At the PBEsol level, the (110) face of Pb6S5Se (space group P2/m) (film thickness 11.1 Å) shows a theoretical lowest direct bandgap of 0.805 eV.
At the vdW-DF-C09 level, the neutral fluorine interstitial (F_i) in CdZn2Te3 (space group P3m1) (cell size N_atoms = 24) shows a theoretical widest DOS gap near the Fermi level E_F of 1.013 eV and a theoretical energy gap between occupied and unoccupied states of 0.000 eV.